DFT (LDA) predicts that Au4O3S3 [C2, monoclinic] (+2% isotropic strain within the (001) plane) has a volume per atom of 16.6 Å³ per atom.
HSE03 predicts that LaLuIn2O6 [I-42m, tetragonal] has a calculated energy gap of 3.45 eV.